First-principles data

Within r²SCAN+D4, Sb_Se (next to 2 Cd and 2 Zn) in CdSe₄Zn₃ (space group Amm2, orthorhombic) (1 in 16) is found to have a net spin moment of the cell of 1 μB and a largest spin moment on one atom of 0.256 μB.
Within rVV10, BrHIY (space group P3̄m1, trigonal) is found to have a lowest optical phonon at the zone centre (negative if imaginary) of 18.56 cm⁻¹.
As_S (site 5 of 5) in S₅SeSn₄Te₂ (space group Pm, monoclinic) (1 in 10) was studied in r²SCAN+D3(BJ), where its substitution energy equals 1.06 eV.
Within DFT-LDA, Cs₃I₅Rb₂ (space group C2/m, monoclinic) is found to have a mean electron mass of 0.33 m_e.
The (11-20) surface of IrCo2Pt (space group R-3m) (4.0 Å film) was studied in GGA-PBEsol, where its computed band gap equals 0.00 eV.
Within GGA-PBEsol, Hf₃Pd₂Ti (space group P4mm, tetragonal) is found to have a lowest optical phonon at the zone centre (negative if imaginary) of 66.24 cm⁻¹.
Within MACE-MPA-0 (machine-learned potential), the (112̄0) surface plane of Br₂CsI (space group R3̄m, rhombohedral) (6.4 Å film) is found to have a surface energy of 0.06 J/m2.
Within r2SCAN meta-GGA, Zr4Ni4LiAg (space group P4/m) is found to have an energy of formation of -0.32 eV/atom.
GeY₂Zn (space group C2/m, monoclinic) was studied in vdW-DF3-opt1, where its volume equals 21.5 Å³/atom.
The (100) surface plane of AlCoGe (space group P4/nmm, tetragonal) (11.7 Å film) was studied in SOGGA (remark: doubtful: the differences between the cells may be largely numerical noise or rounding), where its work function equals 4.74 eV.
The (110) surface of SrCa3Zn2 (space group P4mm) (5.3 Å film) was studied in optPBE-vdW (remark: doubtful), where its density of states within about 0.2 eV of the Fermi level equals 1.167 states/eV per atom.
Within HSE06 hybrid DFT, Zn_Si (5-fold site) in Ir₂NpSi₂ (space group P4/nmm, tetragonal) (25% Zn) (remark: not the ground state) is found to have a density of states within about 0.4 eV of the Fermi level of 0.445 states/eV per atom, a spin polarisation near the Fermi level of 10.58 %, a net spin moment of the cell of 7.821 μB and a largest spin moment on one atom of 3.771 μB.